{"formula": "AgAu2Ti", "sg": "#123", "xc": "DFT (r2SCAN)", "sizes of spin moments (with spin-orbit coupling, Ti) [μB]": 0.74, "net spin moment (with spin-orbit coupling) [μB per formula unit]": 0.96}
{"formula": "Fe9Mo2Ta", "sg": "#166", "xc": "DFT (r2SCAN)", "sizes of spin moments (with spin-orbit coupling, Ta) [μB]": 0.51, "net spin moment (with spin-orbit coupling) [μB per formula unit]": 21.19}
{"formula": "Au2MnSn", "sg": "#123", "xc": "DFT (r2SCAN)", "sizes of spin moments (with spin-orbit coupling, Mn) [μB]": 4.26, "net spin moment (with spin-orbit coupling) [μB per formula unit]": 4.34}
{"formula": "CuI4Ni", "sg": "#5", "xc": "r2SCAN+U+rVV10", "sizes of spin moments (with spin-orbit coupling, Cu) [μB]": 0.32, "sizes of spin moments (with spin-orbit coupling, Ni) [μB]": 1.53}
{"formula": "MnNpO4(OH)2", "sg": "P-1", "xc": "r2SCAN+U", "sizes of spin moments (with spin-orbit coupling, Mn) [μB]": 3.28, "sizes of spin moments (with spin-orbit coupling, Np) [μB]": 0.24, "net spin moment (with spin-orbit coupling) [μB per formula unit]": 3.99}
{"formula": "FeNi2Te2", "sg": "#11", "xc": "DFT (r2SCAN)", "sizes of spin moments (with spin-orbit coupling, Ni) [μB]": 0.27, "sizes of spin moments (with spin-orbit coupling, Fe) [μB]": 2.94, "net spin moment (with spin-orbit coupling) [μB per formula unit]": 2.94}
{"formula": "CoIrPd", "sg": "I4mm", "xc": "DFT (r2SCAN)", "sizes of spin moments (with spin-orbit coupling, Co) [μB]": 2.22, "sizes of spin moments (with spin-orbit coupling, Ir) [μB]": 0.71, "sizes of spin moments (with spin-orbit coupling, Pd) [μB]": 0.35, "net spin moment (with spin-orbit coupling) [μB per formula unit]": 3.19}
{"formula": "As4CoIr3La2", "sg": "#115", "xc": "DFT (r2SCAN)", "sizes of spin moments (with spin-orbit coupling, Co) [μB]": 1.52}
{"formula": "AuCdEu", "sg": "#62", "xc": "DFT (r2SCAN)", "sizes of spin moments (with spin-orbit coupling, Eu) [μB]": 6.78}
{"formula": "CaCl8Na2Pu", "sg": "#10", "xc": "r2SCAN+rVV10", "sizes of spin moments (with spin-orbit coupling, Pu) [μB]": 3.66, "net spin moment (with spin-orbit coupling) [μB per formula unit]": 3.84}
{"formula": "YbOsO3", "sg": "Cmcm", "xc": "DFT (r2SCAN)", "sizes of spin moments (with spin-orbit coupling, Yb) [μB]": 0.46, "sizes of spin moments (with spin-orbit coupling, Os) [μB]": 0.61, "net spin moment (with spin-orbit coupling) [μB per formula unit]": 0.51}
{"formula": "Br6CsLi2Pu", "sg": "#146", "xc": "r2SCAN+rVV10", "sizes of spin moments (with spin-orbit coupling, Pu) [μB]": 4.64, "net spin moment (with spin-orbit coupling) [μB per formula unit]": 4.86}
{"formula": "ordered TiTa0.5Nb2.5", "sg": "#139", "xc": "DFT (r2SCAN)", "sizes of spin moments (with spin-orbit coupling, Ti) [μB]": 0.53}
{"formula": "Rh2TaTi", "sg": "#123", "xc": "DFT (r2SCAN)", "sizes of spin moments (with spin-orbit coupling, Ti) [μB]": 0.34}
{"formula": "Pd8Pt2V", "sg": "#12", "xc": "DFT (r2SCAN)", "sizes of spin moments (with spin-orbit coupling, V) [μB]": 1.25, "sizes of spin moments (with spin-orbit coupling, Pt) [μB]": 0.14, "net spin moment (with spin-orbit coupling) [μB per formula unit]": 0.33}
{"formula": "NaPu4Br10", "sg": "I4/m", "xc": "r2SCAN+U", "sizes of spin moments (with spin-orbit coupling, Pu) [μB]": 5.34, "net spin moment (with spin-orbit coupling) [μB per formula unit]": 22.49}